Computed values

1. Ag4Al3 (I4/mmm, no. 139), (101) slab, 8.5 Å film: PBEsol vacuum work function 4.3 eV
2. BaIr8P4 (I4/m, no. 87), (110) slab, 7.3 Å film: r2SCAN vacuum work function 5.3 eV
3. Ag5Cu3 (I4mm, no. 107), (100) slab, 9.9 Å film: OFR2 vacuum work function 4.2 eV
4. RhSnTe (P21/c), (001) surface, 12.0 Å film: r2SCAN vacuum work function 4.5 eV
5. Ni3Sb (I4/mmm, no. 139), (100) slab, 5.5 Å film: PBEsol vacuum work function 4.7 eV
6. Pd2NiTe6 (P-31m, no. 162), (10-10) slab, 11.9 Å film: r2SCAN+rVV10 vacuum work function 4.8 eV
7. Sc2RuIn (P4/mmm, no. 123), (110) slab, 9.2 Å film: AM05 vacuum work function 3.5 eV
8. Nb6WRh (I4/mmm, no. 139), (100) slab, 9.1 Å film: rev-vdW-DF2 vacuum work function 4.7 eV
9. MnAuAg (I4mm, no. 107), (110) slab, 9.4 Å film: r2SCAN+rVV10 vacuum work function 4.5 eV
10. Ni3AuBi8 (R-3, no. 148), (0001) slab, 3.7 Å film: HSE06 vacuum work function 3.9 eV
11. MnFe2Pt (I4/mmm, no. 139), (100) slab, 7.2 Å film: HSE06 (remark: not the ground state) vacuum work function 4.0 eV
12. Zr3NbN4 (R-3m, no. 166), (11-20) slab, 8.0 Å film: r2SCAN vacuum work function 3.0 eV